Computed values

compound; symmetry; case; theory; remark; ²⁷Al Fermi contact coupling A_iso [MHz]; ²⁷Al dipolar hyperfine coupling b (A_∥ = a_iso + 2b) [MHz]
wurtzite AlN; #186; Si_Al–v_Al complex, charge -1, spin 1/2, about C1 symmetry, nucleus: Al with 4 N at 1.87 to 1.90 Å, 1.87 Å from the atom with the most spin, the higher in isotropic coupling's size of 2 such; r2SCAN on HSE06 geometries; the isotropic part lacks core polarization; -28.8; 0.77